Formula & Symmetry & Functional & Volume per atom [Å³/atom] \\
\hline
Mg₂Nb₂Ti & I4/mmm & HSE06 & 19 \\
VWP₂ & Imm2 & TM & 14 \\
half-Heusler TiRhBi & - & MS2 & 20 \\
CoPdSi2 & Pmc21 & r2SCAN+rVV10 & 13 \\